Simulation summary

Task: estimate the r2SCAN result for Mn substituting for Si at the coincidence interface of B20 CoSi(001) with Ti-terminated TiN(111) (substituting for Si 1.0 Å from the interface plane, one solute atom per 1.15 nm², matched at 6:15 surface cells, rotated by 0°, TiN strained by 1.5% and -2.4%) (remark: not checked against measurements; an idealized interface, with no sites tried inside the TiN; r2SCAN probably overstates its magnetism; the host has moments that may be an artifact; the interface was relaxed in a higher electronic state).
Answer: impurity segregation energy with respect to a substitutional lattice site in bulk CoSi (negative if bound) -0.21 eV